crystal & space group & system & functional & remark & result \\
\hline
free-standing ZrO$_{2}$ slab (parent phase: polar orthorhombic Pca21, orientation: (001), cation layers: 6) & - & polar axis c, 1×2 cell, with 2 × (OH⁻ added on the positive face and H⁺ added on the negative face), doped with 2 Dy for Zr and 1 O vacancy per 53 Å² cell, dopants in the outermost cation layer at the polarization's negative face & LDA on r2SCAN+rVV10 geometries & the same calculation in r2SCAN+rVV10 missed its lab check; the doped film is only metastable with the dopants in the middle; includes a rearrangement of a face with the dopants in the middle & segregation energy from the film's middle (negative if favorable) -0.355 eV per Dy \\
polar orthorhombic ZrO$_{2}$ (space group Pca2₁) & - & (101) film at -3% biaxial strain, uniform polarization reversal through the tetragonal structure & r2SCAN+rVV10 & - & volume per cation site (at the transition state) 33.85 Å³; calculated band gap (at the transition state) 4.63 eV \\
InAlP$_{2}$ (P-4m2) with S replacing 6.25% of the P atoms, i.e. 1.4×10²¹ S atoms per cm³ & - & ordered alloy, periodic array of neutral dopants, at the undoped r2SCAN lattice, no spin-orbit coupling & TASK on r2SCAN geometries & not checked against measurements & Fermi level above the conduction band edge (undoped host with as many electrons in rigid bands) 0.275 eV; density of states at the Fermi level (undoped host with as many electrons in rigid bands) 6.9e+21 per eV per cm³ \\
Ni2Al3 & P-3m1 & F migration by the interstitial mechanism & PBEsol on rescaled r2SCAN geometries & not checked against measurements; the barrier within one plane is at rougher settings; one hop wasn't confirmed by a DFT saddle, so a barrier may be higher; reaching this path from the most stable site may cost more & migration barrier for diffusion within the (001) plane (without zero-point energy) 0.91 eV; migration barrier for diffusion within the (001) plane (with zero-point energy from r2SCAN) 0.87 eV \\
diffusion of fluorine along the Σ5 (310)[001] symmetrical tilt grain boundary in body-centered cubic tungsten & - & - & RPBE & the same calculation in r2SCAN missed its lab check & energy of the substitutional F above the most stable state of F there 0.24 eV; energy of the interstitial F above the most stable state of F there 0.00 eV \\
interstitial O defect in the near-interface region of model 3 of the SiO$_{2}$/Si(001) stack & - & 0.1 Å into the Si from interface 1, bonded to 2 Si at charge 0, bonded to 2 Si at charge -2 & TASK & one site in one model; its rebonding leaves an atom further out short of a bond; the same calculation in HSE06 missed its lab check & effective correlation energy U (charge -1) -2.86 eV \\
α-quartz GeO$_{2}$ & - & interstitial Ru, in the lowest form on its migration path & DD-r2SCAN & not checked against measurements & relaxation volume (charge +1, Fermi level at the valence band top) 13.8 Å³; relaxation volume (charge +1, Fermi level at the conduction band bottom) 21.4 Å³ \\
a-InGaO (In:Ga = 1:5) & - & In atom (bonded to 6 O; 3.18 Å from the defect) at interstitial H (charge -1; as H on metal; nearest metals Ga at 1.6 Å, Ga at 2.3 Å, Ga at 2.4 Å, Ga at 2.9 Å and In at 3.2 Å) & HSE06 on r2SCAN geometries & such values missed their lab check, which had only other elements; a learned potential made the glass; usually not the lowest form at this charge & quadrupole coupling C_Q of ¹¹⁵In 236 MHz \\
amorphous In-Ga-Zn oxide (In:Ga:Zn = 1:4:1) & - & O atom (bonded to 3 Ga at 1.81 to 2.05 Å), defect-free, quenched sample 6 & HSE06 on r2SCAN geometries & such values missed their lab check; a learned potential made the glass & quadrupole coupling C_Q of ¹⁷O 5.75 MHz \\
aqueous-phase silicon–nitrogen bond scission by two HF in silicon nitride modeled as the Si(NHSiH$_{3}$)(NH$_{2}$)$_{2}$-NH$_{2}$ cluster & - & 3 further explicit waters, etchant at 1 mol/L, its parts already together, associative path & ωB97M-V/SMD//B3LYP-D4 & this method missed its lab check; ωB97M-V's Si-N barriers are far below those from measured etch rates & gas-phase electronic part of the Gibbs energy barrier at 25 °C 44.1 kJ/mol; continuum solvation part of the Gibbs energy barrier at 25 °C -5.9 kJ/mol; zero-point part of the Gibbs energy barrier at 25 °C 2.0 kJ/mol; thermal enthalpy part of the Gibbs energy barrier at 25 °C -2.4 kJ/mol; entropic (-TΔS) part of the Gibbs energy barrier at 25 °C 4.8 kJ/mol \\
the gas-phase protolysis Ir(acac)(CO)2 + PH3 → Ir(PH2)(CO)2 + Hacac & - & Hacac: acetylacetone (enol), acac: acetylacetonate & ωB97M-V//ωB97X-D3(BJ) & this method missed its lab check on transition metals' reaction enthalpies & reaction enthalpy at 298 K 147.2 kJ/mol; Gibbs energy of reaction at 100 °C and 1 bar 129.1 kJ/mol; Gibbs energy of reaction at 200 °C and 1 bar 124.0 kJ/mol; Gibbs energy of reaction at 300 °C and 1 bar 118.9 kJ/mol; Gibbs energy of reaction at 400 °C and 1 bar 113.7 kJ/mol \\
rock salt Al0.75Sc0.25N with Be on 2.08% of the cation sites and O on 2.08% of the anion sites & - & stress-free, one quasi-random Al35Sc12BeN47O cell & r2SCAN+rVV10 & not checked against measurements & lattice constant a 4.169 Å \\
isolated O adatom on Rh(110) & - & - & transition-state theory on PBEsol & the same calculation in r2SCAN+rVV10 missed its lab check on barriers & rate per path of hopping in the easiest direction (25 °C) 110 s⁻¹; rate per path of hopping in the easiest direction (100 °C) 17000 s⁻¹; rate per path of hopping in the easiest direction (250 °C) 5.2e+06 s⁻¹; rate per path of hopping in the easiest direction (400 °C) 1.3e+08 s⁻¹ \\
a-GaZnO (Ga:Zn = 2:1) & - & Ga atom (with a share of the trapped electrons; neighbours O at 1.88, 1.98 and 2.03 Å; nearest metal Ga at 2.43 Å; 1.42 Å from the defect) at an O vacancy (charge 0; the missing O was bonded to 2 Ga and 1 Zn; nearest metals Ga at 1.4 Å, Ga at 1.7 Å, Zn at 2.3 Å, Ga at 3.1 Å and Ga at 3.1 Å) & HSE06 on r2SCAN geometries & such values missed their lab check; a learned potential made the glass & quadrupole coupling C_Q of ⁷¹Ga -33.8 MHz; field-gradient asymmetry η 0.61 \\
hydroxylated monoclinic HfO$_{2}$(001) surface (7.6 bridging OH/nm²) & - & surface Hf atom (bonded to 6 O, and to O of the adsorbate; 1.1 Å below the adsorbate-free surface's top heavy atom) beside reacted HCOOH (split into CHO2 (on Hf) and H (on O)), coverage 0.95 per nm² & PBEsol ΔSCF on r2SCAN+rVV10 geometries & its lab check passed, but had no case like this; other products may be lower; less sure for a transition metal in a compound & core-level Hf 4f7/2 binding-energy shift (relative to the substrate's own line) 0.40 eV \\
a-InGaZnO$_{4}$ obtained at a quenching rate of 3 K ps⁻¹ & - & In atom (bonded to 6 O; to 7 O without the defect; 2.69 Å from the defect) at an O vacancy (charge +2; the missing O was bonded to 2 In and 1 Ga; nearest metals In at 2.0 Å, Ga at 2.1 Å, Ga at 2.5 Å, In at 2.7 Å and Ga at 3.3 Å) & r2SCAN meta-GGA & such values missed their lab check, which had only other elements; a learned potential made the glass & quadrupole coupling C_Q of ¹¹⁵In -201 MHz; field-gradient asymmetry η 0.45 \\
the reaction AlH(CH3)F* → AlHF* + CH3* on Al/Ru-terminated RuAl(110) & - & - & optB88-vdW//rev-vdW-DF2 & this method puts whole depositions too far uphill & reaction energy (each species adsorbed separately) -0.05 eV \\
zincblende GaP & - & substitutional Se on the P site, charge +1, atom: P with 4 Ga at 2.34 to 2.37 Å, 3.9 Å from the defect & r2SCAN meta-GGA & - & Bader charge of P (ground state) -0.79 e; change in the Bader charge of P (from the perfect crystal) 0.01 e \\
amorphous Hf2Si2O5N2 & - & reaction Si-O + HBr → Si-Br + H-O of one molecule with one Si-O bond, at one 1.67 Å bond picked as typical, with the attacked Si bonded to 2 O and 2 N, and the leaving O to 2 Si at an angle of 129° to the bond, at the transition state & r2SCAN+rVV10 & a learned potential made the glass; other bonds change too; the highest of 2 saddles & Bader charge of the attacked Si 3.14 e; Bader charge of the leaving O -1.57 e; Bader charge of the molecule's Br -0.44 e; Bader charge of the transferred H 0.38 e \\
reaction Si2Cl6* → 2 SiCl3* on Si/Ti-terminated C54-TiSi2(131) (axes a < b < c) & - & - & r2SCAN+rVV10//rev-vdW-DF2 & not checked against measurements & reaction energy (each species adsorbed separately) -2.84 eV \\
Zr(NMe2)4 adsorbed on fluorinated bixbyite Y2O3(111), with 3.1 bridging F per nm² & - & coverage 0.52 per nm², intact & r2SCAN+rVV10 & - & deformation energy of the surface 0.45 eV; deformation energy of the adsorbate 1.16 eV; interaction energy of the deformed adsorbate and surface -4.34 eV; nonlocal dispersion term of the adsorption energy -0.95 eV \\
the aqueous cleavage of the Al-N bond of Al(OH)2(H2O)-NHAl(OH)2(H2O) (a cluster model of AlN) by H2O2 (keeping its O-O bond) & - & 3 further explicit waters, etchant at 1 mol/L, a path on which the metal first binds the new group & LC-ωPBE-D3(BJ)/SMD//B3LYP-D4 & this method missed its lab check; the metal has fewer neighbors than in many solids, so may react far more easily than its film; the metal may hold too few waters; ωB97M-V's barriers on metals are below measured ones; forms with a further bridge, which can be much lower, were left out & Gibbs energy barrier at 25 °C (largest rise from the reactants or any minimum reached first) 73.9 kJ/mol; log10 of the Eyring rate per bond in s⁻¹ (25 °C, 1 mol/L of etchant) -0.2 \\
dissociation of adsorbed cyclo[CH(SiCl)CHCHCHCH] into adsorbed Cp and adsorbed SiCl on Mo/Si-terminated tetragonal MoSi$_{2}$(110) & - & - & harmonic transition-state theory on optB88-vdW//rev-vdW-DF2 & the same calculation in rev-vdW-DF2 missed its lab check on barriers & log10 of the forward rate constant in s⁻¹ (200 °C) 5.3; log10 of the forward rate constant in s⁻¹ (300 °C) 6.8; log10 of the forward rate constant in s⁻¹ (400 °C) 7.8; log10 of the backward rate constant in s⁻¹ (300 °C, per site at unit coverages) 8.7 \\
rutile GeO$_{2}$ (P42/mnm) containing 1.5×10²¹ cm⁻³ substitutional Zr on Ge sites (4.17% site fraction) & - & periodic array of neutral dopants, at the undoped r2SCAN lattice, no spin-orbit coupling & r2SCAN meta-GGA & not checked against measurements & number of free carriers per dopant in the host's bands 0.00 \\
hydroxylated α-Al2O3(0001), with 5.1 terminal OH and 5.1 bridging OH per nm² & - & Cl atom (in ClH2Si; bonded to Si; accepting an H bond from O) of reacted SiH2Cl2 (split into ClH3OSi (with OH from the slab, with no bond to the surface) and Cl (on Al)), coverage 0.73 per nm² & HSE06 ΔSCF on r2SCAN+rVV10 geometries & its lab check passed, but had no case like this; other products may be lower & core-level Cl 2p3/2 binding energy (from the vacuum level of the adsorbate-free surface, calibrated to one measured line) 205.26 eV \\
ordered Mg$_{0.125}$Zn$_{0.875}$Se & F-43m, #216 & substitutional Cl on the Se site, an ordered alloy, on the 16e site with 3 Zn + 1 Mg neighbours at a mean 2.47 Å & HSE06 hybrid DFT & this method missed its lab check & highest stable charge 1 e; lowest stable charge 0.00 e \\
quartz (SiO$_{2}$) & P3$_{2}$21, #154 & substitutional Zr on the Si site adjacent to substitutional Zr on the Si site, charge -1, spin 1/2, about C1 symmetry, nucleus: O with 1 Si at 1.59 Å and 1 Zr at 1.97 Å, 1.97 Å from the atom with the most spin & HSE06 hybrid DFT & a lower, rearranged state exists & principal ¹⁷O hyperfine value (smallest in size) -9.38 MHz; principal ¹⁷O hyperfine value (middle in size) -9.70 MHz; principal ¹⁷O hyperfine value (largest in size) -16.2 MHz; core-polarization part of the isotropic ¹⁷O hyperfine coupling 1.07 MHz \\
Mo(110) + 0.5 ML O (3-fold hollow, 2×1) & - & one impact of a neutral 50 eV Ar atom, incident at 75° from the normal, on a line that passes 1.74 Å from O 1.1 Å above the top and 1.92 Å from O 1.1 Å above the top, slab at 0 K, depths below the host's highest atom, negative above it & r2SCAN molecular dynamics & one trajectory, not a mean & distance from the projectile to its nearest atom (at 26 fs) 3.15 Å; distance from the projectile to its nearest atom (at 30.2 fs) 3.12 Å; distance from the projectile to its nearest atom (at 55.9 fs) 2.70 Å; distance from the projectile to its nearest atom (at 75.1 fs) 1.66 Å; distance from the projectile to its nearest atom (at 97 fs) 3.51 Å; distance from the projectile to its nearest atom (at 125.5 fs) 3.56 Å \\
Al$_{2}$MgO$_{4}$ spinel & - & substitutional Pb on the Mg site & HSE06 hybrid DFT & a further charge may be stable & highest stable charge 2 e; lowest stable charge 0.00 e \\
reaction cyclo[CCCHCHCH]* → CCHCHCHC* on Al/Cu-terminated θ-CuAl2(101) & - & - & optB88-vdW//rev-vdW-DF2 & not checked against measurements & reaction energy (each species adsorbed separately) 0.71 eV \\
bare (110) face of InP & - & C atom (bonded to 3 H and Si; one of 2 alike) of intact adsorbed SiMe2(NMe2)2, coverage 0.68 per nm² & HSE06 ΔSCF on r2SCAN+rVV10 geometries & its lab check passed, but had no case like this & core-level C 1s binding energy (from the vacuum level of the adsorbate-free surface, calibrated to one measured line) 289.47 eV \\
near-interface O vacancy with 2 N substituted for 2 O beside it, for amorphous HfO$_{2}$ on amorphous In$_{2}$O$_{3}$ & - & 0.0 Å into the amorphous HfO2 from interface 1 & HISS & one site in one model; shallow levels aren't counted; involves a charge at which two N have bonded as N2 or its anion; the defect moves or rebonds away from this site; includes a wider rearrangement of the stack; its depth differs with its charge & stable charge with the Fermi level at the VBM of amorphous In2O3 6 e \\